{"formula": "Ta₄Os₃Ru", "sg": "C2", "xc": "rMS-RPBEl", "remark": "doubtful: it includes the strain energy of another functional's geometry", "energy of mixing from TaRu and TaOs in the Imma structure [meV/atom]": -4.575}